compound  system  method  remark  binding energy (positive if they attract) (Ba_Hf(0) + Sn_Hf(0) → Ba_Hf–Sn_Hf(0)) [eV]
monoclinic hafnia  Sn–Ba complex (SnHf–BaHf)  r2SCAN  the host may rearrange around Ba_Hf–Sn_Hf(0); the host may rearrange around Ba_Hf(0)  0.58